Simulation summary

crystal & space group & theory & remark & result \\
\hline
In3AsS3 & Cm, monoclinic & r2SCAN meta-GGA & doubtful & directionally averaged hole effective mass (harmonic mean) 0.710 m_e \\
Ge2SeTe & R3m & r²SCAN+rVV10 & doubtful: the gap is so narrow that the bands may be inverted & directionally averaged hole effective mass (harmonic mean) 0.341 m_e \\
Sc2YAl2N5 & R3m, rhombohedral & EV93 & - & directionally averaged hole effective mass (harmonic mean) 0.425 m_e \\
Zn2HfO4 & Fd-3m & r²SCAN+rVV10 & doubtful & directionally averaged hole effective mass (harmonic mean) 1.670 m_e \\
Cs2TlInI4 & P2/m, monoclinic & DFT (PBEsol) & doubtful & directionally averaged hole effective mass (harmonic mean) 1.106 m_e \\
CsKRb2Br4F4 & Amm2 & r2SCAN meta-GGA & - & directionally averaged hole effective mass (harmonic mean) 2.420 m_e; Γ-point frequency of the computational cell's topmost phonon branch 286.7 cm⁻¹; ΔH_mix relative to CsRbBr2F2 (I4mm) and KRbBr2F2 (I4mm) 8.262 meV per atom \\
Ca2CdI6 & C2/m, monoclinic & DFT-LDA & - & directionally averaged hole effective mass (harmonic mean) 0.559 m_e; Voigt–Reuss–Hill shear modulus 8.79 GPa; VRH-averaged elastic modulus E 22.49 GPa; Poisson's ratio from the Hill-averaged bulk and shear moduli 0.279 \\
MgCdZn2Se4 & R3m & N12 & - & directionally averaged hole effective mass (harmonic mean) 0.344 m_e \\